DFT results

We ran MACE-MPA-0 (machine-learned potential) on a neutral Mg vacancy (site 2 of 2) in Mg2SnSiN4 in P21 (32-atom cell, from the pure elements) and found that its formation energy is 5.36 eV.